Simulation summary

r2SCAN + transition-state theory with a kT/h prefactor gives a near-interface Ga dangling bond with three N back-bonds at SiO₂ on both polar faces of Al₀.₂₅Ga₀.₇₅N (0.6 Å into the Al0.25Ga0.75N from interface 1, the metal face, (0001), of Al0.25Ga0.75N against SiO2, total charge 0, reaction: among the atoms of Ga-Cl + H2O, a step that breaks Al-Cl and forms Al-O) (remark: one path at one site in one model; a more direct path may be much lower; may include a change elsewhere in the stack; not checked against measurements) a log10 k_rev [s⁻¹] at 125 °C of -10.6 and a log10 k_rev [s⁻¹] at 400 °C of -0.8.